| Compound | Case | Method | Remark | Result |
|---|---|---|---|---|
| amorphous sp²-bonded BN | one Xe atom, at one cell's bottleneck, in a ring of 8 B and 8 N atoms, centred 2.44 Å from the nearest atom of the undisturbed glass, closest contact Xe to B 2.63 Å | r2SCAN on r2SCAN+rVV10 geometries | not checked against measurements; the glass is a bond-switching model | overall permeation barrier along the optimal minimum-energy path (MEP) through the glass, referenced to the isolated gas species 3.87 eV; diffusion energy barrier ΔE_diff (top of the easiest pathway through the glass, with the lowest-energy site as zero) 3.04 eV |
| amorphous SiO₂ film surface with an areal OH density of 4.1/nm² | bis(ethylbenzene)molybdenum adsorbed on a full inhibitor layer of butylphosphonic acid (bound by BuPO3H2 + OH* → PC4H10O3* + H2O; 3.4 per nm²), less one molecule per cell,, cell footprint 1.45 nm² | r2SCAN+rVV10 | a better pose may have been missed; one patch of a glass that a learned potential made; the slab has a lower form | smallest separation between an H atom of the molecule and an O atom of an inhibitor 2.44 angstrom; height of the precursor Mo atom above the topmost heavy atom of the undisturbed layer -2.0 angstrom; Bader charge of the adsorbate 0.04 e |
| Ti-doped W(110) with 0.25 ML Ti substituted in the surface layer | - | r2SCAN+rVV10 | the added element's arrangement is assumed | work function 4.87 eV |
| aqueous oxidation of the Si-H bond of Si-H on the dimer of a nine-atom cage cut from Si(100) and capped with H (a cluster model of silicon) by H2O2 | reactants plus 3 explicit H2O, etchant conc. 1 M, multistep oxidative route | ωB97M-V/C-PCM//B3LYP-D4 | this method missed its lab check | overall free-energy barrier ΔG‡ (25 °C, largest climb from the reactants or any earlier minimum) 142.9 kJ mol⁻¹; per-bond log10 TST rate (rate in s⁻¹) for 1 M etchant at T = 25 °C -12.2 |